Calculated properties

crystal	space group	case	functional	remark	result
AgF4Mg (001)	P2_1/c	5.4 Å film	HSE12	-	density of states within about 0.2 eV of the Fermi energy 0.527 states/eV per atom
Ta3Te4 (0001)	P6_3/m	8.9 Å film	GGA-PBEsol	-	density of states within about 0.2 eV of the Fermi energy 0.707 states/eV per atom
CuTi3	P4/mmm	-	r2SCAN meta-GGA	-	density of states within about 0.2 eV of the Fermi energy 0.851 states/eV per atom; average Fermi velocity 2.156 10⁵ m/s
CaIr2Sn2	P4/nmm	-	HISS+SOC	-	density of states within about 0.2 eV of the Fermi energy 0.342 states/eV per atom
AlLaMgY	-	(110)-oriented film, about 8 Å thick, with Ce for the outermost La	PBEsol+SOC	-	density of states within about 0.2 eV of the Fermi energy 2.247 states/eV per atom; maximum spin magnetic moment on a single atom 0.865 μB; maximum absolute local orbital moment 0.926 μB
Mo3GeSi5	Imm2	(010) surface, 14.4 Å film	GGA-PBEsol	-	density of states within about 0.2 eV of the Fermi energy 0.441 states/eV per atom
YB2C2	I4/mcm	(101) surface, 12.7 Å film	GGA-PBEsol	-	density of states within about 0.2 eV of the Fermi energy 0.157 states/eV per atom
BaPdP	P63/mmc	(11-20) surface, 4.2 Å film	r2SCAN+SOC	-	density of states within about 0.2 eV of the Fermi energy 0.814 states/eV per atom
Au2Cu3Al2	-	(001) film, about 13 Å thick (on the ordered crystal's own axes)	HSE06 hybrid DFT	-	density of states within about 0.2 eV of the Fermi energy 0.318 states/eV per atom
Ge2Ti2V (101)	P4/mbm	9.3 Å film	HSE06 hybrid DFT	-	density of states within about 0.2 eV of the Fermi energy 0.424 states/eV per atom
FePt5Zn4 (110)	P4/mmm	4.0 Å film	PBEsol+SOC	-	density of states within about 0.2 eV of the Fermi energy 0.552 states/eV per atom; maximum spin magnetic moment on a single atom 3.086 μB; maximum absolute local orbital moment 0.057 μB
Ni2W (10-10)	P6/mmm	3.5 Å film	HISS	-	density of states within about 0.2 eV of the Fermi energy 0.429 states/eV per atom; spin polarization near the Fermi level -19.23 %; maximum spin magnetic moment on a single atom 1.015 μB
Ru5Co3	P3m1	-	GGA-PBEsol	-	density of states within about 0.2 eV of the Fermi energy 0.997 states/eV per atom; spin polarization near the Fermi level -3.69 %; modulus of rigidity (Hill average) 165.8 GPa; Hill Young's modulus E_H 419.6 GPa; stiffness matrix element C11 541.7 GPa; stiffness matrix element C12 192.8 GPa
Fe4Ni3Pt (11-20)	R3m	5.1 Å film	r2SCAN meta-GGA	-	density of states within about 0.2 eV of the Fermi energy 0.844 states/eV per atom; spin polarization near the Fermi level -59.39 %
Ag5F4S (100)	I4/m	7.8 Å film	vdW-DF-cx	-	density of states within about 0.2 eV of the Fermi energy 0.432 states/eV per atom
B2 CaHg (110)	-	7.9 Å film	GGA-PBEsol	-	density of states within about 0.2 eV of the Fermi energy 0.728 states/eV per atom
Ag6CaLa2 (10-10)	P6/mmm	14.3 Å film	GGA-PBEsol	-	density of states within about 0.2 eV of the Fermi energy 0.753 states/eV per atom
Nb4S2Se2Ta (001)	C2/m	20.8 Å film	BEEF-vdW	-	density of states within about 0.2 eV of the Fermi energy 0.505 states/eV per atom
Cu2Sn3	R-3c	(0001) surface, 7.9 Å film	DFT-LDA	doubtful	density of states within about 0.2 eV of the Fermi energy 0.631 states/eV per atom
Ni2PdTi3 (101)	P4/mmm	10.8 Å film	r2SCAN meta-GGA	-	density of states within about 0.2 eV of the Fermi energy 1.039 states/eV per atom
AlCaCuZn (11-20)	R3m	4.2 Å film	r2SCAN+D3(BJ)	-	density of states within about 0.2 eV of the Fermi energy 0.656 states/eV per atom
AlCuNi (110)	I4mm	4.1 Å film	r2SCAN meta-GGA	-	density of states within about 0.2 eV of the Fermi energy 0.530 states/eV per atom
B3W2	Imm2	-	MS-PBEl	-	density of states within about 0.2 eV of the Fermi energy 0.256 states/eV per atom
CPd2V2 (10-11)	R-3m	7.3 Å film	HSE12s	-	density of states within about 0.2 eV of the Fermi energy 0.482 states/eV per atom
Ba2Ag	P-3m1	(10-10) surface, 12.3 Å film	HSE06 hybrid DFT	doubtful	density of states within about 0.2 eV of the Fermi energy 0.801 states/eV per atom
AgCuScY	P4mm	-	HSEsol	-	density of states within about 0.2 eV of the Fermi energy 0.521 states/eV per atom; average Fermi velocity 5.020 10⁵ m/s
Ti2RhS4	C2/m	-	GGA-PBEsol	-	density of states within about 0.2 eV of the Fermi energy 0.512 states/eV per atom; modulus of rigidity (Hill average) 65.71 GPa; Hill Young's modulus E_H 165.7 GPa; ν_H 0.261; polycrystalline P-wave velocity 6.436 km/s; speed of sound (shear waves, polycrystal) 3.662 km/s
TaRh2Ga	P4/mmm	-	GGA-PBEsol	-	density of states within about 0.2 eV of the Fermi energy 0.470 states/eV per atom; average Fermi velocity 6.131 10⁵ m/s; modulus of rigidity (Hill average) 107.5 GPa; Hill Young's modulus E_H 280.8 GPa; stiffness matrix element C11 399.7 GPa; stiffness matrix element C12 140.9 GPa
HfPd2In	-	(110) film, about 10 Å thick	mTASK	-	density of states within about 0.2 eV of the Fermi energy 0.429 states/eV per atom
CrNbSi (10-10)	P-62m	22.8 Å film	GGA-PBEsol	-	density of states within about 0.2 eV of the Fermi energy 0.594 states/eV per atom; spin polarization near the Fermi level -0.59 %; maximum spin magnetic moment on a single atom 1.704 μB
AlCNb	P4/nmm	-	r2SCAN meta-GGA	-	density of states within about 0.2 eV of the Fermi energy 0.453 states/eV per atom
SrRuRhP2	I-4m2	(100) surface, 5.9 Å film	HSE03	-	density of states within about 0.2 eV of the Fermi energy 0.545 states/eV per atom